DFT (PBEsol) gives Ni₂RuW (P4/mmm, tetragonal) a V/N of 12.4 Å^3/atom.